First-principles data

Within r²SCAN, Zn-site Mn (Mn_Zn) in Cu6ZnO8 (space group Fm-3m) (sublattice concentration 1/4) (remark: doubtful: the cells may be in different spin or electronic states, so their differences needn't come from the stated change) is found to have a density of states within about 0.4 eV of the Fermi level of 0.351 states/eV per atom.
Pt2Ni2Cu5Al (space group C2) was studied in r²SCAN, where its shortest distance between two atoms equals 2.466 Å.